amorphous In-Ga-Zn-O (In:Ga:Zn = 1:3:2), O atom (bonded to 2 Ga and 1 Zn at 1.80 to 1.98 Å), no defects, quench #6 | LAK on r2SCAN geometries (remark: such values missed their lab check; a learned potential made the glass) | oxygen-17 quadrupolar coupling C_Q 3.58 MHz